Calculated properties

| Compound | System | Theory | Remark | E_sol(Nb), monoclinic NbON consumed, monoclinic HfO2 released [eV per Nb] | Absolute difference in vacuum-level step between the doped and undoped films [eV] |
|---|---|---|---|---|---|
| m-HfO2 (001) slab in vacuum (P21/c, 6 cation layers) | (2×1) slab cell, clean, 1 Nb-for-Hf and 1 N-for-O substitutions per 53 Å² surface unit cell, dopants at the slab centre | LDA on r²SCAN+rVV10 geometries | not checked against measurements | 0.613 | 0.12 |